cubic CrAu3 [Pm-3m], biaxial ε_∥ = +2%, (001) plane by DFT (PBEsol) => volume 16.6 Å³ per atom